We ran r2SCAN+rVV10 shifted to the HSE06 gap on Cs2(N3)Cl [P4/mbm] and found that its refractive index at long wavelengths is 1.73, its electronic permittivity is 2.98, its refractive index at 589 nm is 1.76, its birefringence at long wavelengths is 0.178, its birefringence at 589 nm is 0.198 and its Abbe number is 35. When stannite Cu2CdGeTe4 is calculated with r2SCAN+rVV10 shifted to the HSE06 gap, the refractive index at long wavelengths is 3.53, the electronic permittivity is 12.4, the refractive index at 589 nm is 2.96, the birefringence at long wavelengths is 0.204, the birefringence at 589 nm is 0.187 and the onset of direct absorption at 1 per μm is 0.76 eV. We ran r2SCAN+rVV10 shifted to the HSE06 gap on Tl3Nd2AcTe6 [C2/m] and found that its refractive index at long wavelengths is 2.92, its electronic permittivity is 8.55, its refractive index at 589 nm is 3.39, its birefringence at long wavelengths is 0.012, its birefringence at 589 nm is 0.008 and its onset of direct absorption at 1 per μm is 2.30 eV. When Ca2Cr2O7 [C2/m] is calculated with r2SCAN+U shifted to the HSE06 gap, the refractive index at long wavelengths is 2.30, the electronic permittivity is 5.27, the refractive index at 589 nm is 3.10, the birefringence at long wavelengths is 0.841, the birefringence at 589 nm is 2.328 and the onset of direct absorption at 1 per μm is 2.22 eV. When Ra2YWO6 [R-3m] is calculated with r2SCAN+U shifted to the HSE06 gap, the refractive index at long wavelengths is 2.30, the electronic permittivity is 5.28, the refractive index at 589 nm is 2.01, the birefringence at long wavelengths is 0.089, the birefringence at 589 nm is 0.229 and the onset of direct absorption at 1 per μm is 1.29 eV. When NbF5 [Pnma] is calculated with r2SCAN+rVV10 shifted to the HSE06 gap, the refractive index at long wavelengths is 1.55, the electronic permittivity is 2.39, the refractive index at 589 nm is 1.56, the birefringence at long wavelengths is 0.067, the birefringence at 589 nm is 0.072 and the Abbe number is 52. When ZnTlSb [Pnma] is calculated with r2SCAN+rVV10 shifted to the HSE06 gap, the refractive index at long wavelengths is 5.76, the electronic permittivity is 33.2, the refractive index at 589 nm is 5.95, the birefringence at long wavelengths is 0.755, the birefringence at 589 nm is 0.789 and the onset of direct absorption at 1 per μm is 0.67 eV. We ran r2SCAN+U shifted to the HSE06 gap on Na2CeNpCl8 [P-1] and found that its refractive index at long wavelengths is 1.65, its electronic permittivity is 2.73, its refractive index at 589 nm is 1.68, its birefringence at long wavelengths is 0.075, its birefringence at 589 nm is 0.086 and its Abbe number is 38. When YBiTe3 [P21/m] is calculated with r2SCAN+rVV10 shifted to the HSE06 gap, the refractive index at long wavelengths is 3.44, the electronic permittivity is 11.8, the refractive index at 589 nm is 4.70, the birefringence at long wavelengths is 0.239, the birefringence at 589 nm is 0.595 and the onset of direct absorption at 1 per μm is 1.76 eV. When Ac6UO12 [R-3] is calculated with r2SCAN shifted to the HSE06 gap, the refractive index at long wavelengths is 1.95, the electronic permittivity is 3.80, the refractive index at 589 nm is 1.99, the birefringence at long wavelengths is 0.033, the birefringence at 589 nm is 0.035 and the Abbe number is 37. We ran r2SCAN shifted to the HSE06 gap on Ba2MnN3 [Cmce] and found that its refractive index at long wavelengths is 2.79, its electronic permittivity is 7.77, its refractive index at 589 nm is 3.02, its birefringence at long wavelengths is 0.173, its birefringence at 589 nm is 0.288 and its onset of direct absorption at 1 per μm is 1.58 eV. We ran r2SCAN+rVV10 shifted to the HSE06 gap on C4H20N18O2 [P-1] and found that its refractive index at long wavelengths is 1.67, its electronic permittivity is 2.79, its refractive index at 589 nm is 1.69, its birefringence at long wavelengths is 0.307, its birefringence at 589 nm is 0.328 and its Abbe number is 42. We ran r2SCAN shifted to the HSE06 gap on La2TeO6 [P2_12_12_1] and found that its refractive index at long wavelengths is 1.91, its electronic permittivity is 3.64, its refractive index at 589 nm is 1.94, its birefringence at long wavelengths is 0.018, its birefringence at 589 nm is 0.018 and its Abbe number is 44. When Na2HfS3 [C2/m] is calculated with r2SCAN shifted to the HSE06 gap, the refractive index at long wavelengths is 2.33, the electronic permittivity is 5.43, the refractive index at 589 nm is 2.48, the birefringence at long wavelengths is 0.120, the birefringence at 589 nm is 0.166 and the Abbe number is 11. We ran r2SCAN shifted to the HSE06 gap on SrRuF6 [P-1] and found that its refractive index at long wavelengths is 1.67, its electronic permittivity is 2.78, its refractive index at 589 nm is 1.70, its birefringence at long wavelengths is 0.074, its birefringence at 589 nm is 0.078 and its onset of direct absorption at 1 per μm is 2.58 eV. When C8H14Cl4CuN4S2 [P-1] is calculated with r2SCAN+rVV10 shifted to the HSE06 gap, the refractive index at long wavelengths is 1.76, the electronic permittivity is 3.11, the refractive index at 589 nm is 1.82, the birefringence at long wavelengths is 0.135, the birefringence at 589 nm is 0.158 and the onset of direct absorption at 1 per μm is 2.04 eV. We ran r2SCAN+U shifted to the HSE06 gap on FeUO4 [Pca2_1] and found that its refractive index at long wavelengths is 2.42, its electronic permittivity is 5.86, its refractive index at 589 nm is 2.50, its birefringence at long wavelengths is 0.244, its birefringence at 589 nm is 0.211 and its onset of direct absorption at 1 per μm is 1.57 eV. When C13H13AgN2O2S [P-1] is calculated with r2SCAN+rVV10 shifted to the HSE06 gap, the refractive index at long wavelengths is 1.80, the electronic permittivity is 3.23, the refractive index at 589 nm is 1.84, the birefringence at long wavelengths is 0.262, the birefringence at 589 nm is 0.294 and the Abbe number is 24. We ran r2SCAN shifted to the HSE06 gap on SrLaCuAlO5 [Pbcm] and found that its refractive index at long wavelengths is 2.01, its electronic permittivity is 4.03, its refractive index at 589 nm is 2.10, its birefringence at long wavelengths is 0.289, its birefringence at 589 nm is 0.388 and its Abbe number is 13. When C11H10N2O2 [Cc] is calculated with r2SCAN+rVV10 shifted to the HSE06 gap, the refractive index at long wavelengths is 1.74, the electronic permittivity is 3.04, the refractive index at 589 nm is 1.78, the birefringence at long wavelengths is 0.132, the birefringence at 589 nm is 0.146 and the Abbe number is 25. We ran r2SCAN shifted to the HSE06 gap on Na6FeH8 [Fm-3m] and found that its refractive index at long wavelengths is 1.66, its electronic permittivity is 2.76, its refractive index at 589 nm is 1.70, its onset of direct absorption at 1 per μm is 4.17 eV, its computed onset above band gap is 1.57 eV and its onset of direct absorption at 10 per μm is 5.66 eV. When LiTl2CuS2 [Ibam] is calculated with r2SCAN+rVV10 shifted to the HSE06 gap, the refractive index at long wavelengths is 3.10, the electronic permittivity is 9.60, the refractive index at 589 nm is 3.96, the birefringence at long wavelengths is 0.152, the birefringence at 589 nm is 0.486 and the onset of direct absorption at 1 per μm is 1.57 eV. We ran r2SCAN shifted to the HSE06 gap on LiBa2AgO4 [P4/mmm] and found that its refractive index at long wavelengths is 2.15, its electronic permittivity is 4.62, its refractive index at 589 nm is 2.30, its birefringence at long wavelengths is 0.360, its birefringence at 589 nm is 0.509 and its onset of direct absorption at 1 per μm is 2.80 eV. When Na2Ni5O10 [P-1] is calculated with r2SCAN+U shifted to the HSE06 gap, the refractive index at long wavelengths is 2.59, the electronic permittivity is 6.69, the refractive index at 589 nm is 3.41, the birefringence at long wavelengths is 0.688, the birefringence at 589 nm is 1.814 and the onset of direct absorption at 1 per μm is 1.99 eV.